{"formula": "ZrTa2C3", "sg": "C2/c", "xc": "r2SCAN+rVV10+SOC", "DOS near EF (about ±0.4 eV) [states/eV per atom]": 0.273}
{"formula": "VCoGe", "sg": "Pnma", "xc": "GGA-PBEsol", "DOS near EF (about ±0.4 eV) [states/eV per atom]": 0.909}
{"formula": "ordered CsCaP0.5As0.5", "sg": "P4mm", "case": "substitutional lanthanum on the calcium site, 1 in 8", "xc": "GGA-PBEsol", "substitution energy E_sub [eV]": 0.75}
{"formula": "ordered Mg0.2Hg0.8S0.2Te0.8", "sg": "I-4m2", "case": "(100)-oriented surface, 6.8 Å film", "xc": "HSE", "surface energy σ [J/m2]": 0.19}
{"formula": "CaTl3", "sg": "Pm-3m", "case": "neutral interstitial boron atom, 32-atom cell", "xc": "HSE12s", "DOS near EF (about ±0.4 eV) [states/eV per atom]": 0.477}
{"formula": "ordered Al0.5Ga0.5SiO3", "sg": "P31m", "xc": "vdW-DF2", "electron band mass [m₀]": 1.09}
{"formula": "Mg4ScSe5", "sg": "I4/mmm", "case": "substitutional cadmium on the magnesium site (site 2 of 2), 1 in 20", "xc": "r²SCAN", "DOS near EF (about ±0.4 eV) [states/eV per atom]": 0.234}
{"formula": "SrZn2InGa", "sg": "I4mm", "case": "(100) surface, 8.8 Å film", "xc": "LDA", "remark": "doubtful: it includes the strain energy of another functional's geometry", "surface energy σ [J/m2]": 1.16}
{"formula": "Ta5W6Mo", "sg": "Immm", "case": "neutral Ta-on-W antisite (next to 1 Mo and 7 Ta), 24-atom cell", "xc": "r2SCAN+rVV10", "DOS near EF (about ±0.4 eV) [states/eV per atom]": 0.629}
{"formula": "CaMnNiP2", "sg": "I-4m2", "case": "(100)-oriented surface, 3.8 Å film", "xc": "MACE-MPA-0 (machine-learned potential)", "surface energy σ [J/m2]": 1.24}
{"formula": "Pb4SeTe3", "sg": "Pmmm", "case": "neutral O interstitial, 32-atom cell, from the pure elements", "xc": "HSE", "remark": "doubtful: it includes the strain energy of another functional's geometry", "E_f [eV]": -0.44}
{"formula": "ScAsTe", "case": "thin (010)-oriented layer, about 8 Å thick (on the ordered crystal's own axes), with Sb for the outermost As", "xc": "GGA-PBEsol", "DOS near EF (about ±0.2 eV) [states/eV per atom]": 0.722}
{"formula": "AgNCO", "sg": "P2_1/m", "case": "substitutional chromium on the silver site, 1 in 8", "xc": "r2SCAN+rVV10", "unit-cell edge length a [Å]": 3.265, "b lattice parameter [Å]": 6.089, "c-axis lattice parameter [Å]": 5.631, "mean distance between the dopant and its 2 nearest neighbours [Å]": 2.033, "relative change in volume per atom [%]": -0.259}
{"formula": "KScSe2", "sg": "R3m", "case": "(11-20) surface, 5.9 Å film", "xc": "mBEEF", "ionization energy [eV]": 4.65}
{"formula": "Ti2Nb2In", "sg": "C2/m", "xc": "r²SCAN", "volume [Å3/atom]": 18.3}
{"formula": "Ca3Pd4Al4", "sg": "I-42m", "xc": "r²SCAN", "unit-cell edge length a [Å]": 7.717, "c-axis lattice parameter [Å]": 7.717}
{"formula": "Zr4BTe4", "sg": "C2/m", "xc": "GGA-PBEsol", "volume [Å3/atom]": 23.4}
{"formula": "TiPtGa", "sg": "P6_3/mmc", "case": "(11-20)-oriented surface, 8.7 Å film", "xc": "TM", "DOS near EF (about ±0.2 eV) [states/eV per atom]": 0.834}
{"formula": "IrCu2Al4", "sg": "Cmmm", "case": "substitutional silver on the copper site, 25% Ag", "xc": "r²SCAN", "DOS near EF (about ±0.4 eV) [states/eV per atom]": 0.215}
{"formula": "M-YTaO4", "sg": "C2/c", "case": "substitutional lanthanum on the tantalum site, 1 in 8", "xc": "GGA-PBEsol", "remark": "doubtful: this method may have relaxed the cell to another structure than the given one", "maximum spin magnetic moment on a single atom [μ_B]": 0.349}
{"formula": "BaPdSb2", "sg": "Cmcm", "xc": "GGA-PBEsol", "remark": "doubtful", "DOS near EF (about ±0.2 eV) [states/eV per atom]": 0.308}
{"formula": "Cu6MnWSe8", "sg": "P-4m2", "case": "neutral selenium monovacancy (next to 3 Cu and 1 Mn), 32-atom cell, from the pure elements", "xc": "r2SCAN+rVV10", "remark": "doubtful: it includes the strain energy of another functional's geometry", "E_f [eV]": 2.08}
{"formula": "Pt5NiGe3", "sg": "Amm2", "case": "(010) surface, 5.8 Å film", "xc": "HISS", "WF [eV]": 5.14}
{"formula": "CrIr2", "sg": "P-62m", "case": "(10-10)-oriented surface, 12.4 Å film", "xc": "PBEsol+DMFT", "largest long-lived d-shell local moment in the paramagnetic state [μ_B]": 2.879, "largest instantaneous d-electron local moment [μ_B]": 3.326}